First-principles data

| Crystal | System | Method | Remark | Initial-state ΔBE(O 1s) vs. the O mean in the defect-free film [eV] | ΔE$_{B}$(O 1s, initial state) with respect to the same site in the defect-free cell [eV] |
|---|---|---|---|---|---|
| amorphous In-Ga oxide (In:Ga = 1:5) | O atom (bonded to 1 In and 2 Ga; 3.02 Å from the defect) at an O vacancy holding one H (charge -1; as H on metal; the missing O was bonded to 1 In and 2 Ga; nearest metals Ga at 1.3 Å, Ga at 2.0 Å, In at 2.2 Å, Ga at 3.5 Å and Ga at 3.6 Å) | r2SCAN meta-GGA | not checked against measurements; a learned potential made the glass; metals trap two of the electrons, and in HSE06 such forms are almost never as stable as charge +1; without the cell's charged background, about 0.2 eV higher per unit of positive charge; with the core hole its sign may differ | -0.64 | -0.19 |
| non-crystalline Ga-Zn oxide of metal composition Ga:Zn = 5:1 | O atom (bonded to 2 Ga and 1 Zn; 2.77 Å from the defect) at an O vacancy holding two H (charge 0; as two H on metals; the missing O was bonded to 3 Ga; nearest metals Ga at 1.9 Å, Ga at 2.1 Å, Ga at 2.6 Å, Ga at 3.0 Å and Ga at 3.4 Å) | r2SCAN meta-GGA | not checked against measurements; a learned potential made the glass; with the core hole its sign may differ | -0.39 | 0.14 |
| amorphous-phase InGaZnO$_{4}$ | O atom (bonded to 1 Ga and 2 Zn; 3.17 Å from the defect) at an O vacancy with one H 2.2 Å away (charge -1; as H on metal; the missing O was bonded to 1 In, 1 Ga and 1 Zn; the metals nearest to the vacant site are In at 1.6 Å, Ga at 1.7 Å, Zn at 2.5 Å, Zn at 2.7 Å and Ga at 3.7 Å) | r2SCAN meta-GGA | not checked against measurements; a learned potential made the glass; metals trap two of the electrons, and in HSE06 such forms are almost never as stable as charge +1; without the cell's charged background, about 0.2 eV higher per unit of positive charge; with the core hole its sign may differ | -0.35 | 0.10 |
| amorphous indium gallium zinc oxide with an atomic ratio of In:Ga:Zn = 1:2:1 | O atom (bonded to 2 In and 1 Zn; 2.57 Å from the defect) at interstitial H (charge -1; as a hydroxyl; nearest metals Zn at 2.3 Å, Ga at 2.6 Å, In at 2.7 Å, In at 2.7 Å and In at 2.8 Å) | r2SCAN meta-GGA | not checked against measurements; a learned potential made the glass; metals trap two of the electrons, and in HSE06 such forms are almost never as stable as charge +1; includes a lasting rearrangement of the glass; without the cell's charged background, about 0.2 eV higher per unit of positive charge; with the core hole its sign may differ | -0.60 | 0.04 |
| non-crystalline Ga-Zn oxide of metal composition Ga:Zn = 2:1 | O atom (bonded to 2 Ga and 2 Zn; 3.07 Å from the defect) at an O vacancy (charge +2; the missing O was bonded to 2 Ga and 2 Zn; nearest metals Ga at 2.2 Å, Zn at 2.4 Å, Ga at 2.4 Å, Zn at 2.7 Å and Zn at 2.8 Å) | r2SCAN meta-GGA | not checked against measurements; a learned potential made the glass; without the cell's charged background, about 0.2 eV higher per unit of positive charge; with the core hole its sign may differ | -0.04 | 0.17 |
| amorphous indium gallium zinc oxide with an atomic ratio of In:Ga:Zn = 2:3:1 | O atom (bonded to 2 Ga and 1 Zn; 3.11 Å from the defect) at interstitial H (charge +1; as a hydroxyl; nearest metals Ga at 2.3 Å, Zn at 2.5 Å, In at 2.6 Å, Ga at 3.0 Å and In at 3.2 Å) | r2SCAN meta-GGA | not checked against measurements; a learned potential made the glass; without the cell's charged background, about 0.2 eV higher per unit of positive charge; with the core hole its sign may differ | 0.27 | -0.02 |
| amorphous indium gallium zinc oxide with an atomic ratio of In:Ga:Zn = 2:1:2 | O atom (bonded to 2 Ga and 2 Zn; 2.65 Å from the defect) at interstitial H (charge +1; as a hydroxyl; nearest metals Zn at 2.4 Å, Zn at 2.4 Å, In at 2.5 Å, In at 2.6 Å and Ga at 2.7 Å) | r2SCAN meta-GGA | not checked against measurements; a learned potential made the glass; without the cell's charged background, about 0.2 eV higher per unit of positive charge; with the core hole its sign may differ | 0.59 | 0.12 |
| non-crystalline Ga-Zn oxide of metal composition Ga:Zn = 1:1 | O atom (bonded to 2 Ga and 2 Zn; to 2 Ga and 1 Zn without the defect; 3.77 Å from the defect) at interstitial H (charge +1; as a hydroxyl; nearest metals Ga at 2.4 Å, Ga at 2.5 Å, Ga at 2.6 Å, Zn at 2.9 Å and Zn at 3.1 Å) | r2SCAN meta-GGA | not checked against measurements; a learned potential made the glass; includes a lasting rearrangement of the glass; without the cell's charged background, about 0.2 eV higher per unit of positive charge; with the core hole its sign may differ | 0.27 | 0.06 |
| non-crystalline In-Ga oxide of metal composition In:Ga = 1:2 | O atom (bonded to 4 In; 3.81 Å from the defect) at interstitial H (charge -1; as a hydroxyl; nearest metals Ga at 2.3 Å, In at 2.5 Å, In at 2.5 Å, In at 2.8 Å and Ga at 3.1 Å) | r2SCAN meta-GGA | not checked against measurements; a learned potential made the glass; metals trap two of the electrons, and in HSE06 such forms are almost never as stable as charge +1; includes a lasting rearrangement of the glass; without the cell's charged background, about 0.2 eV higher per unit of positive charge; with the core hole its sign may differ | 0.17 | 0.24 |
| non-crystalline In-Ga oxide of metal composition In:Ga = 3:1 | O atom (bonded to 1 In and 3 Ga; 3.38 Å from the defect) at an O vacancy (charge +2; the missing O was bonded to 3 In and 1 Ga; nearest metals In at 2.0 Å, In at 2.0 Å, Ga at 2.2 Å, In at 2.6 Å and Ga at 3.7 Å) | r2SCAN meta-GGA | not checked against measurements; a learned potential made the glass; without the cell's charged background, about 0.2 eV higher per unit of positive charge; with the core hole its sign may differ | -0.02 | 0.01 |
| non-crystalline In-Zn oxide of metal composition In:Zn = 1:5 | O atom (bonded to 1 In and 3 Zn; 3.07 Å from the defect) at an O vacancy holding two H (charge +2; as one H on metal and a hydroxyl; the missing O was bonded to 2 In and 2 Zn; nearest metals Zn at 1.9 Å, Zn at 1.9 Å, In at 2.6 Å, In at 2.9 Å and Zn at 3.3 Å) | r2SCAN meta-GGA | not checked against measurements; a learned potential made the glass; without the cell's charged background, about 0.2 eV higher per unit of positive charge; with the core hole its sign may differ | 0.35 | 0.03 |
| amorphous indium gallium zinc oxide with an atomic ratio of In:Ga:Zn = 4:1:1 | O atom (bonded to 3 In; 2.75 Å from the defect) at an O vacancy (charge +2; the missing O was bonded to 3 In; nearest metals In at 2.3 Å, In at 2.4 Å, In at 2.8 Å, In at 3.6 Å and In at 3.6 Å) | r2SCAN meta-GGA | not checked against measurements; a learned potential made the glass; includes a lasting rearrangement of the glass; without the cell's charged background, about 0.2 eV higher per unit of positive charge; with the core hole its sign may differ | -0.17 | 0.39 |
| amorphous indium gallium zinc oxide with an atomic ratio of In:Ga:Zn = 3:2:1 | O atom (bonded to 2 In and 1 Ga; 2.78 Å from the defect) at an O vacancy holding two H (charge +2; as one H on metal and a hydroxyl; the missing O was bonded to 2 In and 2 Ga; nearest metals Ga at 1.7 Å, In at 2.3 Å, In at 2.4 Å, Ga at 2.6 Å and In at 3.5 Å) | r2SCAN meta-GGA | not checked against measurements; a learned potential made the glass; without the cell's charged background, about 0.2 eV higher per unit of positive charge; with the core hole its sign may differ | -0.31 | 0.23 |
| non-crystalline In-Zn oxide of metal composition In:Zn = 1:1 | O atom (bonded to 2 In and 2 Zn; to 1 In and 3 Zn without the defect; 1.80 Å from the defect) at an O vacancy (charge +2; the missing O was bonded to 2 In and 2 Zn; nearest metals In at 2.2 Å, Zn at 2.3 Å, Zn at 2.5 Å, In at 2.7 Å and Zn at 2.9 Å) | r2SCAN meta-GGA | not checked against measurements; a learned potential made the glass; includes a lasting rearrangement of the glass; without the cell's charged background, about 0.2 eV higher per unit of positive charge; with the core hole its sign may differ | 0.45 | 0.31 |
| amorphous In-Zn oxide (In:Zn = 5:1) | O atom (bonded to 2 In and 2 Zn; 3.72 Å from the defect) at an O vacancy holding one H (charge -1; as H on metal; the missing O was bonded to 3 In; nearest metals In at 1.9 Å, In at 2.0 Å, In at 3.4 Å, In at 3.5 Å and Zn at 3.5 Å) | r2SCAN meta-GGA | not checked against measurements; a learned potential made the glass; it may ionize in a larger cell; metals trap two of the electrons, and in HSE06 such forms are almost never as stable as charge +1; without the cell's charged background, about 0.2 eV higher per unit of positive charge; with the core hole its sign may differ | -0.15 | 0.07 |
| non-crystalline Ga-Zn oxide of metal composition Ga:Zn = 1:2 | O atom (bonded to 2 Ga and 1 Zn; 2.80 Å from the defect) at an O vacancy (charge 0; the missing O was bonded to 3 Ga and 1 Zn; nearest metals Ga at 1.6 Å, Ga at 1.7 Å, Ga at 2.1 Å, Zn at 2.4 Å and Ga at 3.1 Å) | r2SCAN meta-GGA | not checked against measurements; a learned potential made the glass; with the core hole its sign may differ | 0.12 | 0.12 |